Formula	Functional	Mean phonon frequency (Cu) [cm-1]	Mean phonon frequency (Ga) [cm-1]	Mean phonon frequency (O) [cm-1]
3R-copper gallium oxide	r2SCAN	166	239	498